Calculated properties

Formula, Symmetry, Case, Functional, Magnetic moment [μB per atom]
Ni₃Fe, "P4/nmm, #129", "(100) surface plane, slab thickness = 3.7 Å", DFT-PBEsol, 1.3